First-principles data

| formula | system | method | remark | result |
|---|---|---|---|---|
| α-quartz SiO2(0001) with 9.7 geminal silanols per nm² | etch step (*O)2SiF2 + H2O(g) + H2O(g) → (*O)SiF2(OH) + *OH + H2O(g) (H2O breaking the Si-O back bond, with a second H2O as the proton's relay), 1.44 nm² cell | rev-vdW-DF2//r2SCAN+rVV10 | not checked against measurements | coadsorption energy E_coads of both reactant molecules (negative = bound) -1.18 eV; reaction energy from separated reactants to separated products 0.06 eV; energy of the separated products relative to the separated reactants for the best site found -0.37 eV; ΔE_rxn from isolated reactants to adsorbed products (before desorption) -0.52 eV |
| Si(111) with one H on each top Si atom | etch step (*Si)3SiH + H2O(g) + NH3(g) → (*Si)3Si(OH) + H2(g) + NH3(g) (H2O replacing H, with NH3 as the proton's relay), 1.15 nm² cell | RPBE//r2SCAN+rVV10 | not checked against measurements | coadsorption energy of the two molecules before reaction (negative = bound) -0.02 eV; reaction energy from the separated reactants to the separated products -0.38 eV; energy of reaction from the isolated reactants to the adsorbed products, without desorption -0.38 eV; E_des of both gaseous products 0.00 eV |
| Si0.5Ge0.5(100)-2×1 capped with one H per dimer atom | etch step (*Ge)GeF3 + HF(g) + H2O(g) → *GeH + GeF4(g) + H2O(g) (HF breaking the last Ge-Ge back bond, with H2O as the proton's relay; once the site has reacted with 2 HF), 1.22 nm² cell | HSE06-D3(BJ)//r2SCAN+rVV10 | not checked against measurements; one random arrangement of the alloy | coadsorption energy of the two molecules before reaction (negative = bound) -0.89 eV; reaction energy from the separated reactants to the separated products 0.53 eV; energy of reaction from the isolated reactants to the adsorbed products, without desorption 0.46 eV; E_des of both gaseous products 0.06 eV |
| Si3N4 (amorphous, surface NH2: 4.3 nm⁻², surface NH: 4.3 nm⁻²) | etch step (*N)2SiF2 + HF(g) + H2O(g) → (*N)SiF3 + *NH + H2O(g) (HF breaking the Si-N back bond, with H2O as the proton's relay; once the site has reacted with 1 HF), at the Si that starts bonded to F at 1.59, F at 1.61, N at 1.73 and N at 1.75 Å, whose 1.73 Å bond breaks, 1.16 nm² cell | HSE06-D3(BJ)//r2SCAN+rVV10 with a ωB97M-V cluster correction | not checked against measurements; one patch of a glass that a learned potential made; one site of one small amorphous model; the surface is metastable, as it has a lower form | coadsorption energy E_coads of both reactant molecules (negative = bound) -1.01 eV |